DFT results

We ran r2SCAN+rVV10 on the etch step (*O)2SiF2 + HF(g) + MeOH(g) → (*O)SiF3 + *OH + CH3OH(g) (HF breaking the Si-O back bond, with MeOH as the proton's relay) on hydroxylated α-quartz SiO2(0001) (9.7 geminal silanols/nm²) (lateral cell size: 1.44 nm²) and found that its change in perpendicular dipole moment per cell from the starting surface to the end of the step (positive towards the vacuum, any evolved gas removed) is 0.01 e Å.